TiFe$_{2}$Al in #123 (-2.25% biaxial strain in the (100) plane, other dimensions held) was studied in PBEsol+DMFT, where its max. long-lived d moment (PM state) equals 0.306 μ_B, its maximum equal-time d-shell moment equals 1.660 μ_B and its quasiparticle mass enhancement equals 1.409.